With MACE-MPA-0 (machine-learned potential), we obtain for Mg2Ba2As2O (I4/mmm) (remark: without LO-TO splitting) a maximum zone-center phonon frequency (no LO-TO splitting) of 291 cm⁻¹.

Calculations on IrRbSe2 (R3m) with PET-OMat-S (machine-learned potential) yield a compression modulus of 54 GPa.

With GGA-PBEsol, we obtain for La2NiZn (R3m) a min. optical phonon freq. at Γ (imag. as negative) of 95.06 cm⁻¹.

Calculations on SnIrHfLi (F-43m) with GGA-PBEsol yield a harmonic average of the effective mass of holes over crystal directions of 0.643 m_0, a Hill shear modulus of 81.90 GPa, an E_Hill of 209.5 GPa, an elastic tensor component C11 of 226.5 GPa and an elastic tensor component C12 of 123.5 GPa.

With HSE, we obtain for Ca2BaO3 (Immm) a calculated Eg (direct) of 4.232 eV.

With GGA-PBEsol, we obtain for 2H-SiC (P63mc) (+4.5% shear strain between [1-100] and [11-20]) a min. optical phonon freq. at Γ (imag. as negative) of 249.6 cm⁻¹, a mean high-frequency relative permittivity of 7.171 and a directionally averaged long-wavelength refractive index of 2.678. In the lab, unstrained SiC (2H, P63mc) shows an electronic permittivity of 6.51 (in the basal plane) and a refractive index of 2.6686 (at 500 nm).

Calculations on Mo2YB6 (P6/mmm) with optB88-vdW yield a calculated band gap of 0.00 eV.

With EAM (force field), we obtain for CuCo3Ti4 (Pmmm) a min. optical phonon freq. at Γ (imag. as negative) of 19.67 cm⁻¹.

Calculations on Al5Ag3 (Amm2) with HISS yield a calculated band gap of 0.00 eV.

Calculations on BaCu2HfS4 (I222) (-1.2% uniaxial strain along [100]) with r²SCAN yield a min. optical phonon freq. at Γ (imag. as negative) of 26.80 cm⁻¹, a mean high-frequency relative permittivity of 5.914 and a directionally averaged long-wavelength refractive index of 2.432.

Calculations on CaBaB2O5 (C2) with r²SCAN (remark: without LO-TO splitting) yield a maximum zone-center phonon frequency (no LO-TO splitting) of 1344 cm⁻¹.

Calculations on AlIn6GaN8 (P3m1) with r²SCAN yield a harmonic average of the effective mass of holes over crystal directions of 0.201 m_0.

With DD-PBE0, we obtain for Cs2NaAsBr2Cl4 (I4/mmm) a calculated band gap of 4.66 eV.

Calculations on ordered In0.25Al0.75As0.5Sb0.5 (R3m) (at 6 GPa) with revTPSS yield a calculated band gap of 0.82 eV.

With GGA-PBEsol, we obtain for InZn2Hf3 (P4/mmm) (+1% axial strain along [001] at fixed cross-section) a min. optical phonon freq. at Γ (imag. as negative) of 61.73 cm⁻¹.

Calculations on ordered Sc0.25Ga0.5Al0.25N (Pmm2) with N12 yield a formation energy per atom of -0.84 eV per atom.

With PET-MAD-S 1.6 (machine-learned potential), we obtain for Rb2CsSbF6 (R3) a V/N of 21.5 Å³/atom.

With HSE, we obtain for Hg3Na2KSbP (R3m) a V/N of 31.0 Å³/atom.

Calculations on InCu3 (P-6m2) with GGA-PBEsol yield an average Fermi velocity of 8.501 10⁵ m/s, an intraband plasma frequency ωp (isotropic average) of 7.101 eV, an ab-plane unscreened plasma frequency of 6.651 eV, an unscreened plasma frequency along c of 7.927 eV, an orientationally averaged ρλ figure of merit of 10.08 10⁻¹⁶ Ω m² and a ρ0λ within the basal plane of 10.86 10⁻¹⁶ Ω m².

Calculations on Ba2KPO (P4/mmm) with GGA-PBEsol yield a Debye temperature from elastic wave velocities of 274.3 K.

Calculations on Al4In2N3P3 (Cm) with GGA-PBEsol yield a compression modulus of 113 GPa.

Calculations on ordered Mg0.25Cd0.25Zn0.5Se0.25S0.75 (Cm) with HSE yield an average distance from Se to its 4 nearest neighbors of 2.527 angstrom and an average distance from S to its 4 nearest neighbors of 2.432 angstrom.

With rMS-RPBEl, we obtain for ZnRu6Si (P4/mmm) a V/N of 13.3 Å³/atom.

Calculations on In2AlAs3 (C2221) with GGA-PBEsol yield a compression modulus of 61 GPa.

With GGA-PBEsol, we obtain for Mg2Cd4Se5Te (Cm) a V/N of 28.5 Å³/atom.

Calculations on ZnGaScO4 (R3m) (+1.5% biaxial strain parallel to (0001)) with rVV10 yield a strain energy of 4.098 meV per atom and a mean in-plane stress σ∥ (positive = tensile) of 3.911 GPa.

Calculations on Al3BN2P2 (Pm) with revM06 yield a calculated band gap of 2.22 eV.

With MACE-MPA-0 (machine-learned potential), we obtain for ordered Hg0.5Zn0.5Se0.625S0.375 (P1) a formation energy per atom of -0.46 eV per atom.

With rSCAN, we obtain for TaKF6 (R-3m) a calculated band gap of 6.79 eV.

Calculations on BaNbNO2 (P4mm) with GGA-PBEsol yield a Hill shear modulus of 76.15 GPa, an E_Hill of 188.9 GPa, an elastic tensor component C11 of 311.4 GPa, an elastic tensor component C12 of 109.5 GPa and an elastic tensor component C13 of 84.22 GPa.

With optB88-vdW, we obtain for SnAlTi4C2 (P-6m2) (remark: doubtful: it includes the strain energy of another functional's geometry) a formation energy per atom of -0.76 eV per atom.

Calculations on Sr2CoO2Cl2 (I4/mmm) with GGA-PBEsol yield a V/N of 17.0 Å³/atom.